rhombohedral InBiTe2 (space group R3m), (11-20) facet, d_slab = 11.0 Å by HSE06 -> EA 3.59 eV
monoclinic Hf3ZrS2Se6 (space group Pm), 2D sheet, 2-layer by HISS -> EA 5.00 eV
monoclinic VSiO3 (space group C2/c), (001) facet, d_slab = 5.0 Å by r²SCAN+D3(BJ)-ATM (remark: not the ground state) -> EA 4.02 eV
monoclinic ScSe2 (space group C2/m), (001) facet, d_slab = 10.4 Å by HISS -> EA 3.87 eV
monoclinic TlZnCl3 (space group C2/m), (001) facet, d_slab = 19.4 Å by r²SCAN -> EA 2.83 eV
monoclinic Cd3HgS3Se (space group Cm), (010) facet, d_slab = 4.2 Å by LDA -> EA 3.78 eV
CaI2 (space group R-3m), sheet, 1 layer by r²SCAN+D3(BJ) -> EA 2.68 eV
orthorhombic CuPS (space group Pnma), (010) facet, d_slab = 5.3 Å by r²SCAN+rVV10 -> EA 3.67 eV
rhombohedral Mg2Cd3STe4 (space group R3m), (11-20) facet, d_slab = 8.9 Å by GGA-PBEsol -> EA 3.71 eV
monoclinic SnPtO4 (space group C2/m), 2D sheet, 2-layer by HSE06+D3 -> EA 4.80 eV
Mg3Hf2TiN6 (space group C2/m), (100) surface, 6.6 Å film by TASK -> EA 1.96 eV
orthorhombic Gd2Te3 (gadolinium(III) telluride) (space group Pnma), (100) facet, d_slab = 11.9 Å by HISS -> EA 5.35 eV
monoclinic HfZrSe2Te2 (space group Pm), 2D sheet, 4-layer by HSE06+D3(BJ) (remark: doubtful: this k-mesh is coarse for a metal) -> EA 4.90 eV
MgCdHgS3, film, in (010) orientation,, ~8 Å thick ({100} of the parent tetragonal lattice), outermost S replaced by Se by HSE06 -> EA 3.95 eV
orthorhombic RbIO3 (rubidium iodate) (space group Pmn2_1), (100) facet, d_slab = 12.6 Å by HISS+SOC -> EA 2.08 eV
TeSe2, sheet by r²SCAN+rVV10 -> EA 5.16 eV
orthorhombic B5P2AsSb2 (space group Imm2), (010) facet, d_slab = 6.8 Å by optB86b-vdW -> EA 4.87 eV
orthorhombic TiSiC2 (space group Pmc2_1), (110) facet, d_slab = 11.4 Å by HSE06 -> EA 3.11 eV
orthorhombic LaCN2F (space group Cmcm), (100) facet, d_slab = 7.7 Å by LDA -> EA 2.35 eV
orthorhombic Mg2Cd3Te5 (space group Imm2), (100) facet, d_slab = 9.2 Å by WC -> EA 3.48 eV
KScS2 (space group R-3m), (11-20) surface, 3.8 Å film by GGA-PBEsol -> EA 2.62 eV
monoclinic Li2Ba2ZrS5 (space group C2/m), (010) facet, d_slab = 4.0 Å by rVV10 -> EA 3.01 eV
monoclinic Tl5Cl3Br2 (space group C2/m), (010) facet, d_slab = 8.8 Å by vdW-DF2 -> EA 3.03 eV
SnGeO4 (space group Pmmm), (001) surface, 9.8 Å film by GGA-PBEsol -> EA 5.87 eV
trigonal SrCaCu2As2 (space group P-3m1), (11-20) facet, d_slab = 8.3 Å by AM05 -> EA 2.64 eV
BaC2 (space group C2/c), (010) surface, 4.7 Å film by HSE06 -> EA 1.18 eV
rhombohedral BaHfAs2 (space group R-3m), (11-20) facet, d_slab = 4.0 Å by HISS+SOC -> EA 2.52 eV
trigonal SrMg2As2 (space group P-3m1), (11-20) facet, d_slab = 17.6 Å by HISS -> EA 2.57 eV
BaCdOS, film, in (11-20) orientation,, thickness t ≈ 8 Å (ordered-cell indices), Ca substitution at the outermost Ba sites by GGA-PBEsol -> EA 3.27 eV
hexagonal CaCuAs (space group P-6m2), (11-20) facet, d_slab = 4.1 Å by mBEEF -> EA 3.18 eV
orthorhombic Cu2GeS3 (copper germanium sulfide) (space group Cmc2_1), (110) facet, d_slab = 11.1 Å by HISS -> EA 3.84 eV
hexagonal AgF (silver fluoride) (space group P6_3/mmc), (10-10) facet, d_slab = 5.3 Å by HSE12 (remark: doubtful: the cell's symmetry or starting geometry may have kept it from a lower structure) -> EA 5.17 eV